Simulation summary

rutile TiO2 codoped with 1 Dy_Ti and 1 Ta_Ti per 8 f.u., lowest arrangement found, stress-free, space group Cm, the ideal rutile cell's axes a ≤ b, single domain at 0 K and fixed strain by PBEsol (remark: the same calculation in r2SCAN+rVV10 missed its lab check; a very soft mode makes the permittivity uncertain along one axis; the cell is polar, so this may be a frozen ferroelectric's response; undoped rutile TiO2 comes out much too soft) -> mean static relative permittivity 194, total (electronic + ionic) dielectric constant along a 241, static permittivity ε_b 241, static dielectric constant along c 101
unmodified copper (100), ordered monolayer of the phosphonic acid C18H39O3P (R-PO(OH)2 → RPO3* + H2, R = octadecyl), 3.94 molecules per nm², 1 per cell by rev-vdW-DF2 -> no. of gauche bonds in tails 0 per cell, mean count of surface attachment bonds 4 per molecule, average O–Cu bond length (molecule–surface) 1.96 Å
Nb-doped InGaZnO4 (R3m, 11.1% of In sites substituted, 1.4×10²¹ cm⁻³), crystal with Ga and Zn in separate layers, periodic array of neutral dopants, at the undoped r2SCAN lattice, site symmetry m, no spin-orbit coupling by r²SCAN (remark: not checked against measurements; another form is close in energy, and other methods may prefer it) -> projection of the CBM state onto Nb 2.7 %, exchange splitting of the conduction band minimum (minority minus majority spin) 0.038 eV
pristine amorphous Al2O3 surface, ligand transfer O* + BF3 → O-BF2* + F*, which hands F to a top Al atom (originally bonded to 3 O), 1.11 nm² cell by RPBE//r2SCAN+rVV10 (remark: not checked against measurements; one patch of a glass that a learned potential made) -> E_ads before reaction (negative = bound) -0.98 eV, energy change from the separated reactants to the product -1.75 eV
α-Mg, r2SCAN structure by PBEsol -> ballistic-limit conductance per cross-sectional area, current crossing the (0001) plane 0.790 ×10¹⁵ S/m², ballistic-limit conductance per cross-sectional area, current crossing the (10-10) plane 0.767 ×10¹⁵ S/m², ballistic-limit conductance per cross-sectional area, current crossing the (11-20) plane 0.777 ×10¹⁵ S/m², ballistic-limit conductance per cross-sectional area, current crossing the (10-11) plane 0.788 ×10¹⁵ S/m²
CH3C(O)NCH on the (0001) surface of ruthenium by rev-vdW-DF2 (remark: this method missed its lab check) -> energy of formation from CH4(g), NH3(g), H2O(g) and H2(g) 2.61 eV
bixbyite In2O3 [Ia-3], Cl_i migration, path: the lowest for long-range travel, charge +1 by r²SCAN (remark: a rival form or path lies close; not checked against measurements) -> energy barrier to migration with the cell volume changed hydrostatically by -1.5% 1.423 eV, energy barrier to migration with the cell volume changed hydrostatically by +1.5% 1.403 eV, migration energy at -2% biaxial strain in the (001) plane for the most favorable orientation 1.247 eV, migration energy at +2% biaxial strain in the (001) plane for the most favorable orientation 1.311 eV, diffusion barrier for the most favourable orientation under uniaxial [110] loading, strain -1% 1.428 eV, diffusion barrier for the most favourable orientation under uniaxial [110] loading, strain +1% 1.434 eV
polar orthorhombic (Pca21) ZrO2 with In on 6.25% of the cation sites and compensating vacancies on 1.56% of the O sites, stress-free, one quasi-random Zr30In2O63 cell by PBEsol (remark: not checked against measurements) -> lattice parameter a 5.257 Å, cell length b 5.060 Å, cell parameter c 5.089 Å
N/Ti-terminated TiN(100) with adsorbed CH3CCH3 by rev-vdW-DF2 (remark: this method missed its lab check) -> formation energy w.r.t. CH4(g) + H2(g) 2.95 eV
monoclinic HfO2 [P21/c], Mn on Hf's site, net spin 4 μB at charge +1 and 3 μB at charge 0 by HSE06 (remark: the spin is unsure; the host also self-traps holes; such energies were too low in their lab check) -> vertical hole photoionization energy of the defect in charge state +1 1.73 eV
cubic Sc2O3 [Ia-3], F interstitial defect (F_i) by HSE06 (remark: the guest may have taken a host atom's site) -> nearest-neighbour F–Sc distance, charge state +3 2.12 Å, nearest-neighbour F–Sc distance, charge state +2 2.20 Å, nearest-neighbour F–Sc distance, charge state +1 2.21 Å
amorphous phase of In-Ga-Zn-O with 1:1:4 cation stoichiometry, Zn atom (bonded to 4 O; 2.48 Å from the defect) at interstitial H (charge -1; as a hydroxyl; nearest metals Zn at 2.5 Å, Zn at 2.5 Å, Zn at 2.5 Å, Zn at 2.6 Å and Zn at 3.1 Å) by LAK on r2SCAN geometries (remark: such values missed their lab check; a learned potential made the glass; metals trap two of the electrons, and in HSE06 such forms are almost never as stable as charge +1) -> electric quadrupole interaction constant C_Q(⁶⁷Zn) -16.2 MHz
diamond cubic Si, Sn–Zn defect pair (SnSi–ZnSi), charge -1, spin 1/2, about C3v symmetry, nucleus: Si with 4 Si at 2.35 to 2.36 Å, 7.67 Å from the atom with the most spin, mean of 3 alike by DD-PBE0 on HSE06 geometries -> atomic spin population (Voronoi partitioning) 0.014 electrons
ZnInGaO4 (zinc indium gallium oxide) [R3m], Nb-on-Ga substitution (NbGa) by DD-RSH-CAM -> spectral width of the emission at T = 300 K (h⁺ capture, initial q = +1) 0.76 eV
vacuum-separated ZrO2 (011) slab containing 8 cation planes and constructed from the nonpolar orthorhombic structure (space group Pbcn), indexed on a 5.0 × 5.6 × 5.2 Å cell, with 2 H2O taken up on each face per 38 Å² cell by one-shot HSE06 on r2SCAN+rVV10 orbitals and geometries (remark: not checked against measurements; the Pbcn crystal isn't quite a minimum; it may have no barrier to the lower form; sensitive to the arrangement of H; only metastable; the k-mesh can miss a band edge) -> electron affinity from the bulk CBM, averaged over both surfaces 1.63 eV
B3 AlAs, C interstitial defect (C_i), in the growth that favours it most, with chemical potentials relative to the elements of 0 eV for C by r2SCAN with HSE06 band edges (remark: a lower state may be missing; not checked against measurements) -> E_f(q = +2, E_F = E_VBM) 3.88 eV, E_f(q = +1, E_F = E_VBM) 3.86 eV, E_f(q = 0, E_F = E_VBM) 4.45 eV, E_f(q = -1, E_F = E_VBM) 6.00 eV, E_f(q = -2, E_F = E_VBM) 7.75 eV, defect formation enthalpy with the Fermi energy at midgap 4.45 eV
reaction Si(OH)3-SiH3 + NH3 (Si-Si cleavage, aqueous, Si cluster model), 3 further explicit waters, etchant at 1 mol/L, associative path by LC-ωPBE-D3(BJ)/SMD//B3LYP-D4 (remark: this method missed its lab check) -> G(product complex) − G(separated reactants) at 25 °C -56.6 kJ/mol
the gas-phase dissociative electron attachment e⁻ + WF6(NMe3) → WF5(NMe3)⁻ + F by B2GP-PLYP-D3(BJ)//ωB97X-D3(BJ) (remark: not checked against measurements) -> thermochemical onset at 0 K 2.11 eV
the reaction SiBr3CH3* → SiBr3* + CH3* on Si-terminated tetragonal MoSi2(112) by RPBE//rev-vdW-DF2 (remark: not checked against measurements) -> ΔE of reaction with adsorbates at infinite separation -1.06 eV
Al–Ga co-doped polar o-phase Hf0.5Zr0.5O2 (Pca2_1) with Al on 6.25% and Ga on 6.25% of cation sites, compensated by vacancies on 3.12% of O sites, stress-free, one quasi-random Hf14Zr14Al2Ga2O62 cell, single domain, axis 1 the long one and 3 along the polarization as counted from fluorite by HSE06 (remark: not checked against measurements; the polar phase is strongly distorted) -> e33 piezoelectric coefficient -1.37 C/m², e31 piezoelectric coefficient -1.65 C/m², e32 piezoelectric coefficient -1.39 C/m², e15 piezoelectric coefficient -0.22 C/m², e24 piezoelectric coefficient 0.57 C/m²
reaction Al(CH3)2Cl(g) + SiH4(g) → Al(SiH3)(CH3)Cl(g) + CH4(g) by transition-state theory with Eckart tunneling on CCSD(T)//ωB97X-D3(BJ) (remark: not checked against measurements) -> log10(k_∞/cm³ molecule⁻¹ s⁻¹) at 100 °C -33.9, log10(k_∞/cm³ molecule⁻¹ s⁻¹) at 200 °C -29.6, log10(k_∞/cm³ molecule⁻¹ s⁻¹) at 300 °C -26.6, log10(k_∞/cm³ molecule⁻¹ s⁻¹) at 400 °C -24.5
H_i near the Si3N4/GaN interface, both polar faces of GaN, 0.0 Å into the amorphous Si3N4 from interface 2, the N face, (000-1), of GaN against Si3N4, bonded to 1 N at charge +1, bonded to 1 N at charge -1, Fermi level at the VBM of GaN, against H2 molecules by HISS (remark: one site in one model; the H stays a proton, with its electrons on the stack's own atoms; not checked against measurements) -> ΔH_f (q = 0) 0.47 eV, ΔH_f (q = -1) 1.53 eV
Hf(MeCp)2Me(OMe) adsorbed on hydroxylated anatase TiO2(001), with 4.7 terminal OH per nm², coverage 0.39 per nm², intact by ωB97M-V//r2SCAN+rVV10 (remark: not checked against measurements; the real surface's reconstruction is left out) -> adsorption energy E_ads (negative = exothermic) -1.22 eV
perovskite CaTiO3 with 1 La for Ca and 1 N for O in 8 formula units, lowest arrangement found, stress-free, space group P1 by r2SCAN+rVV10 (remark: not checked against measurements) -> Δr_max(O) from the ideal site 0.46 Å, Δr_max(N) from the ideal site 0.38 Å
the asymmetric 55.9° tilt grain boundary about [110], (-1 1 11)/(-7 7 5) in CsCl-type NiAl by PBEsol + Landauer transport (remark: the same calculation in r2SCAN missed its lab check on pure metals' clean boundaries; a form of nearly equal energy has another resistance) -> ASR (area-specific resistance) 0.735 fΩ m², mean probability of electron backscattering into the (-1 1 11) grain for incidence from that grain 40.8 %, mean probability of electron backscattering into the (-7 7 5) grain for incidence from that grain 45.4 %, Landauer G/A 0.5871 ×10¹⁵ S/m²
surface reaction W(CH3)6_ads → W(CH3)5_ads + CH3_ads on tetragonal WSi2(112), Si termination by harmonic transition-state theory on optB88-vdW//rev-vdW-DF2 (remark: the same calculation in rev-vdW-DF2 missed its lab check on barriers) -> log10(k_f/s⁻¹) at 200 °C 11.1, log10(k_f/s⁻¹) at 300 °C 11.4, log10(k_f/s⁻¹) at 400 °C 11.6, base-10 logarithm of the per-site reverse rate constant in s⁻¹ at 300 °C and unit coverages -2.4, reactive sticking coefficient at 300 °C (log10) -0.1
cubic ZrC, r2SCAN structure by HSE06 -> Fermi velocity averaged over the Fermi surface 8.06 ×10⁵ m/s
Al at the Σ5 (001) twist grain boundary in fcc Rh, substituting on the most compressed Rh site, one solute atom per 0.72 nm² by r²SCAN (remark: this method missed its lab check) -> E_seg relative to a substitutional site in bulk Rh (negative if bound) -0.02 eV
commensurately strained Al0.25Ga0.75N on (0001) GaN, interstitial H (charge -1; 0.3 Å into the Al0.25Ga0.75N from the interface at the N face (000-1) of GaN; nearest its centre are H at 0.0 Å, Al at 1.8 Å and Ga at 1.8 Å) in a stack by PBEsol on HSE06 geometries (remark: atoms' shifts narrowly missed their lab check; one small model of the interface; the alloy is an ordered stand-in) -> defect-induced initial-state Al 2p core-level shift for one atom 1.8 Å from the defect center -0.53 eV, defect-induced Ga 2p core-level binding energy shift (initial-state approximation, mean of 2 atoms at 1.8 Å from the defect centre) -0.69 eV, defect-induced N 1s core-level binding energy shift (initial-state approximation, mean of 2 atoms at 2.3 Å from the defect centre, lower-valued of 2 groups there) -0.71 eV, defect-induced N 1s BE shift without final-state effects (mean of 3 atoms 2.3 Å from the defect center, higher signed value of the 2 site types there) -0.47 eV, defect-induced initial-state N 1s core-level shift for one atom 2.4 Å from the defect center -0.71 eV, defect-induced Ga 2p core-level binding energy shift (initial-state approximation, mean of 2 atoms at 2.6 Å from the defect centre) -0.33 eV
amorphous phase of In-Ga-Zn-O with 5:1:6 cation stoichiometry, O atom (of a hydroxyl; neighbours Zn at 2.14 Å (which has 4 O), In at 2.20 Å (6 O), In at 2.40 Å (6 O); H at 1.002 Å; 1.0 Å from the defect) at interstitial H (charge -1; as a hydroxyl; nearest metals In at 2.2 Å, Zn at 2.4 Å, Zn at 2.5 Å, In at 2.5 Å and In at 2.9 Å) by LAK ΔSCF on r2SCAN geometries (remark: a learned potential made the glass; metals trap two of the electrons, and in HSE06 such forms are almost never as stable as charge +1; includes a lasting rearrangement of the glass; without the cell's charged background, about 0.2 eV higher per unit of positive charge) -> O 1s binding energy relative to the average for oxygen in the defect-free film 1.37 eV
amorphous phase of In-Ga-Zn-O with 4:1:1 cation stoichiometry, O atom (neighbours Ga at 1.82 Å (which has 4 O), Zn at 1.85 Å (4 O), In at 2.22 Å (4 O); 3.37 Å from the defect) at an O vacancy (charge 0; the missing O was bonded to 3 In and 1 Ga; nearest metals Ga at 1.5 Å, In at 1.8 Å, In at 2.3 Å, In at 2.8 Å and In at 3.8 Å) by LAK with a full core hole on r2SCAN geometries (remark: such values missed their lab check; a learned potential made the glass) -> shift in the O K-edge absorption threshold with respect to the same atom without the defect -0.22 eV, O K-edge XANES centroid shift (same atom, with defect minus without) 0.08 eV
otherwise pristine InP(001)-2×4 in the mixed-dimer model, reaction AsH2C(CH3)3(g) + CH3* → AsHC(CH3)3* + CH4(g) (exchange with a surface group; the molecule's H atom bonds to the surface group's C atom, and the rest of the molecule stays on the surface) at a surface In atom, a neighbouring P bears H, 2.77 nm² cell by rev-vdW-DF2//r2SCAN+rVV10 (remark: not checked against measurements; a higher saddle may lie on the way; the barrier may be largely the molecule's release from another site) -> energy barrier measured from the adsorbed state 1.64 eV, ΔE‡ measured from the infinitely separated reactants 0.92 eV, reverse barrier from the adsorbed products 2.20 eV, overall reaction barrier, maximum energy rise from any state to a subsequent state, including product desorption 1.64 eV